Simulation summary

Compound  System  Method  Remark  Ru 3d5/2 core-level shift with respect to the substrate line [eV]
pristine RuAl (110) facet  surface Ru atom (bonded to 6 Al and 4 Ru, and to Al of the adsorbate; level with the adsorbate-free surface's top heavy atom) beside reacted AlMeCl2 (split into CH3AlCl (on Ru) and Cl (on Al and Ru)), coverage 1.00 × 10¹⁴ cm⁻²  PBEsol ΔSCF on r²SCAN+rVV10 geometries  its lab check passed, but had no case like this; other products may be lower  0.00